Calculated properties

compound  system  functional  remark  result
amorphous Ga-Zn oxide (Ga:Zn = 1:1)  Zn atom (neighbours O at 1.95, 1.99, 2.00 and 2.24 Å; nearest metal Zn at 2.76 Å; 3.96 Å from the defect) at an O vacancy (charge +2; the missing O was bonded to 2 Ga and 2 Zn; nearest metals Ga at 1.9 Å, Zn at 2.2 Å, Zn at 2.3 Å, Ga at 3.3 Å and Zn at 3.6 Å)  HSE06 ΔSCF on r²SCAN geometries  not checked against measurements; a learned potential made the glass; includes a lasting rearrangement of the glass; without the cell's charged background, about 0.2 eV higher per unit of positive charge  XPS chemical shift ΔEb of the Zn 2p level relative to its mean in the defect-free film 0.87 eV
amorphous InGaZnO4 of low density (5.24 g/cm³)  Zn atom (neighbours O at 1.86 and 1.97 Å; H at 1.57 Å; nearest metal Ga at 2.99 Å; 1.57 Å from the defect) at an O vacancy with one H 3.7 Å away (charge -1; as H on metal; the missing O was bonded to 1 In and 2 Zn; the metals nearest to the vacant site are In at 1.7 Å, Zn at 1.8 Å, Zn at 1.9 Å, Zn at 2.5 Å and Zn at 3.2 Å)  r²SCAN ΔSCF  not checked against measurements; a learned potential made the glass; metals trap two of the electrons, and in HSE06 such forms are almost never as stable as charge +1; without the cell's charged background, about 0.2 eV higher per unit of positive charge  XPS chemical shift ΔEb of the Zn 2p level relative to its mean in the defect-free film 0.57 eV
a-In-Zn-O (cation ratio In:Zn = 1:1)  Zn atom (with a share of the trapped electrons; neighbours O at 1.98, 2.02 and 2.10 Å; nearest metal In at 2.72 Å; 4.08 Å from the defect) at interstitial H (charge -1; as a hydroxyl; nearest metals Zn at 2.5 Å, Zn at 2.6 Å, Zn at 2.7 Å, In at 2.9 Å and Zn at 3.2 Å)  HSE06 ΔSCF on r²SCAN geometries  not checked against measurements; a learned potential made the glass; it may ionize in a larger cell; metals trap two of the electrons, and in HSE06 such forms are almost never as stable as charge +1; without the cell's charged background, about 0.2 eV higher per unit of positive charge  XPS chemical shift ΔEb of the Zn 2p level relative to its mean in the defect-free film -0.31 eV
amorphous In-Zn oxide (In:Zn = 1:2)  Zn atom (with a share of the trapped electrons; neighbours O at 1.94, 2.03 and 2.03 Å; nearest metal Zn at 2.47 Å; 1.72 Å from the defect) at an O vacancy (charge 0; the missing O was bonded to 5 Zn; nearest metals Zn at 1.7 Å, Zn at 1.8 Å, Zn at 2.0 Å, Zn at 2.1 Å and Zn at 2.5 Å)  LAK ΔSCF on r²SCAN geometries  not checked against measurements; a learned potential made the glass; it may ionize in a larger cell  XPS chemical shift ΔEb of the Zn 2p level relative to its mean in the defect-free film -0.17 eV
amorphous indium gallium zinc oxide with an atomic ratio of In:Ga:Zn = 1:3:6  Zn atom (neighbours O at 1.91, 1.98, 2.01 and 2.04 Å; nearest metal Ga at 2.87 Å; 2.41 Å from the defect) at interstitial H (charge +1; as a hydroxyl; nearest metals Zn at 2.4 Å, Zn at 2.4 Å, Zn at 2.5 Å, In at 2.8 Å and Ga at 2.8 Å)  LAK ΔSCF on r²SCAN geometries  not checked against measurements; a learned potential made the glass; includes a lasting rearrangement of the glass; without the cell's charged background, about 0.2 eV higher per unit of positive charge  XPS chemical shift ΔEb of the Zn 2p level relative to its mean in the defect-free film 0.10 eV
a-In-Zn-O (cation ratio In:Zn = 1:5)  nearest metal to an H on metal at an O vacancy holding two H (charge 0)  LAK ΔSCF on r²SCAN geometries  not checked against measurements; a learned potential made the glass  Zn 2p XPS binding-energy shift from the element's average in the defect-free film (mean over 10 Zn-occupied sites) 0.22 eV; lowest shift in Zn 2p core-electron binding energy (ΔCEBE) among 10 zinc sites, measured from the zinc mean in the defect-free film -0.25 eV; Zn 2p chemical shift with respect to the average Zn 2p binding energy in the defect-free film, highest of 10 sites where that atom is zinc 0.96 eV; 1-sigma scatter of the Zn 2p core-electron binding energy shift (ΔCEBE) across 10 sites where the atom concerned is zinc 0.36 eV